Q: What does HSE06//r²SCAN+rVV10 give for the removal of one surface atom as SiI2(g) on mixed H/I-terminated Si(111), made from the one-H-per-top-Si-atom surface by replacing 7.8 H per nm² with I (lateral cell area of 1.15 nm²) (remark: not checked against measurements; an upper bound)?
A: The removal energy (at the easiest site found, with any ligands taken from the surface) is 4.55 eV.

Task: estimate the r²SCAN+rVV10 result for the removal of one surface atom as CuBr2(g) on initially unpassivated copper (111) surface with bromine adsorbed to an areal density of 6.1 atoms/nm² (lateral cell area of 0.66 nm²) (remark: not checked against measurements; an upper bound).
Answer: removal energy (at the easiest site found, with any ligands taken from the surface) 5.42 eV

Q: What does rev-vdW-DF2//r²SCAN+rVV10 give for the removal of one surface atom as HfF4(g) on initially bare amorphous HfO2, after adsorbing 10.0 HF per nm² (1.20 nm² cell) (remark: not checked against measurements; a rebuilt layer, which a real surface needn't reach; an upper bound; one patch of a glass that a learned potential made)?
A: The removal energy (at the easiest site found, with any ligands taken from the surface) is 2.51 eV.